First-principles data

When Ba₂BiO (space group Fd3̄m, cubic) is calculated with r2SCAN+rVV10, the bulk modulus is 44 GPa.
We ran r2SCAN, intrinsic part, bands filled at 300 K on As₄Ba₃Pt₄ (space group Immm, orthorhombic) and found that its SHC for spin along the spin-current direction (r2SCAN) is 188 ħ/e S/cm and its spin-Hall conductivity (SHC) at the r²SCAN level is 116 ħ/e S/cm.
We ran r2SCAN meta-GGA on CdO₂Sr (space group Pnma, orthorhombic) and found that its atomic volume is 15.1 Å^3/atom.
We ran PBEsol+DMFT at 600 K on 2H-cuprous ferrite (double counting: following, kelvin: 600) and found that its share of the density of states projected onto magnetic ions at the poorer gap edge in dynamical mean-field theory (0 if there is no gap or a wide band sets it) is 8 %.
We ran r2SCAN meta-GGA on 1T-NbS2 (space group P-3m1) and found that its spin polarization of the current (negative for minority spin) is 0.00 %, its lowest plasma frequency ωp along any direction is 2.42 eV, its max. eigenvalue of the ωp tensor is 5.24 eV, its ρ0λ is 13.0 10⁻¹⁶ Ω m², its resistivity times electron mean free path along the axis where the product is smallest is 10.0 10⁻¹⁶ Ω m² and its ρ × λ (worst-case axis) is 34.1 10⁻¹⁶ Ω m².
We ran r2SCAN meta-GGA on CrIrMgS₄ (space group Imma, orthorhombic) and found that its theoretical energy gap is 1.07 eV.
We ran r2SCAN meta-GGA on CdInSbTe (space group R3m, rhombohedral) and found that its elastic shear modulus is 18 GPa and its Young's modulus is 48 GPa.
When Bi₂O₇Y₆ (space group P4̄m2, tetragonal) is calculated with r2SCAN+rVV10, the atomic volume is 18.4 Å^3/atom.